[scalar-relativistic PBE0] an isolated pair of neutral Sc and Rh atoms, lowest electronic state found, classical scattering by the repulsive part of the potential, by centre-of-mass energy (remark: not checked against measurements): momentum-transport cross section for collisions at 100 eV = 3.65 Å², momentum-transport cross section for collisions at 300 eV = 2.37 Å², momentum-transport cross section for collisions at 1000 eV = 1.34 Å², momentum-transport cross section for collisions at 3000 eV = 0.679 Å²
[scalar-relativistic LDA] Be–Cd pair (neutral atoms, isolated), lowest state found, referenced to the free atoms (remark: not checked against measurements): E_int at R = 1.5 Å = 5.842 eV, E_int at R = 1.6 Å = 4.086 eV, E_int at R = 1.8 Å = 1.778 eV, E_int at R = 2 Å = 0.594 eV, E_int at R = 2.2 Å = 0.015 eV, E_int at R = 2.4 Å = -0.241 eV
[RPBE//r2SCAN+rVV10] amorphous SiO2 with a surface concentration of 1.4 free –OH sites/nm², etch step (*O)3Si(OH) + HF(g) + H2O(g) → (*O)2SiF(OH) + *OH + H2O(g) (HF breaking the Si-O back bond, with H2O as the proton's relay), Si center with Si-O distances of 1.62, 1.63, 1.65 and 1.66 Å before reaction, 1.66 Å bond cleaved, 1.45 nm² simulation cell (remark: r2SCAN+rVV10 missed its lab check on barriers; one patch of a glass that a learned potential made; one site of one small amorphous model; other bonds change too; the surface is metastable, as it has a lower form): overall E_a (max. rise from any state to a later one, incl. desorption) = 0.96 eV
[r2SCAN-D4//ωB97X-D3(BJ)] the gas-phase ion-pair formation e⁻ + SiCl2(thf) → SiCl(thf)⁺ + Cl⁻ + e⁻, thf: tetrahydrofuran (remark: not checked against measurements): thermodynamic threshold energy at 0 K = 6.54 eV
[GGA-PBEsol] a single Co adatom on Cu(111) (remark: the same calculation in r2SCAN+rVV10 missed its lab check on metal adatoms): E_ad, free-atom reference (negative for exothermic adsorption) = -3.315 eV
[HSE06+D3(BJ)//r2SCAN+rVV10] a 6-atom Ta cluster on bare monoclinic HfO2(-111), lowest form found, unreacted with the surface (remark: the same calculation in r2SCAN+rVV10 missed its lab check; rests on an intact structure that is metastable against reacting with the surface): cluster binding energy per atom vs. separated adatoms on the surface (positive = bound) = 2.56 eV, energy to split into supported clusters of 4 and 2 atoms = 3.87 eV
[r2SCAN with HSE06 band edges] zinc-blende Ge0.5Si0.5, substitutional Pt impurity at the Ge site: highest stable defect charge state = 1 e
[r2SCAN+rVV10] HfCl4 adsorbed on hydroxylated α-Al2O3(0001) with 15.3 × 10¹⁴ bridging OH per cm², undissociated, 0.73 molecules/nm²: surface deformation energy = 1.79 eV, distortion energy of the adsorbate, E_dist,ads = 3.52 eV, interaction energy between the distorted adsorbate and distorted surface = -7.97 eV, nonlocal vdW term of the adsorption energy = -0.61 eV, ΔE_ZPE on adsorption = 0.02 eV, largest harmonic wavenumber of the adsorbed species = 308 cm^-1